Simulation summary

Within hybrid DFT (HSE06), an In monovacancy in cubic InP (F-43m) (charge -1, spin 1, about C2v symmetry) (remark: a lower, rearranged state exists; the ground state is unsure) is found to have a net spin magnetization summed over all In sites of 0.08 electrons and a net spin magnetization summed over all P sites of 1.92 electrons. Within HISS, a near-interface N-Ga3 dangling bond for Al2SiO5 on GaN(0001) (1.1 Å into the GaN from interface 2, the N face, (000-1), of GaN against Al2SiO5, total charge 0, reaction: N• + H2 → N-H + H) (remark: one path at one site in one model; the released atom ends up bonded, not free; a doubtful saddle; no saddle lies above both ends; not checked against measurements) is found to have a ΔETS vs. DB⁰ + H2(g) of 0.68 eV.